{"formula": "gas-phase ion-pair formation e⁻ + Ti(NH2)(NMe2)2 → Ti(NH2)(NMe2)⁻ + NMe2⁺ (rearranged) + e⁻", "xc": "ωB97M-V//ωB97X-D3(BJ)", "remark": "not checked against measurements", "thermochemical threshold energy at 0 K [eV]": 8.89}
{"formula": "bare (111)-oriented copper surface", "case": "N atom (in C6H18N3Sn; bonded to 2 C and Sn; one of 2 alike) of reacted Sn(NMe2)4 (split into C6H18N3Sn (on Cu) and C2H6N (on Cu)), coverage 0.67 per nm²", "xc": "r²SCAN ΔSCF on r²SCAN+rVV10 geometries", "remark": "its lab check passed, but had no case like this; other products may be lower", "core-level N 1s binding energy (from the Fermi level, calibrated to one measured line) [eV]": 397.48}